Computed values

elementary step CH3CH2I* → CH2CH2I* + H* on F-covered Ru(0001) with 11.8 preadsorbed F atoms per nm², surface cell area 1.02 nm²
functional: r²SCAN+rVV10//rev-vdW-DF2
remark: the same calculation in rev-vdW-DF2 missed its lab check on clean surfaces' barriers; the barrier may be far too high, as the path may not begin at the reactant's lowest pose; the top lies below the separated reactants or products
energy barrier for the surface reaction from the adsorbed initial state: 1.61 eV
reverse E_a relative to isolated adsorbed products: -0.06 eV
transition-state energy relative to the gas-phase reactant: 0.18 eV

*MoF5 → *MoF4 + *F on NH*-precovered Mo(110), 10.7 NH* nm⁻², surface cell area 1.12 nm²
functional: r²SCAN+rVV10//rev-vdW-DF2
remark: the same calculation in rev-vdW-DF2 missed its lab check on clean surfaces' barriers; the layer rearranges into a higher form than its reference, and a lower one may exist; an adsorbed state may be short-lived; it may split as it lands; the barrier may be too high, as the path starts above the reactants' lowest state; the saddle has no imaginary mode on a rigid slab
energy barrier for the surface reaction from the adsorbed initial state: 0.48 eV